At the PBEsol on HSE06 geometries level, Ge on Al's site next to interstitial N in wurtzite AlN (P63mc) (charge -1, spin 1/2, about Cs symmetry, nucleus: Al with 4 N at 1.89 to 1.91 Å, 2.72 Å from the atom with the most spin, mean of 2 alike) (remark: this charge is never the stable one; the isotropic part lacks core polarization) shows an isotropic ²⁷Al hyperfine coupling a of -5.26 MHz and an axial ²⁷Al hyperfine coupling b (A∥ = a + 2b) of 2.61 MHz.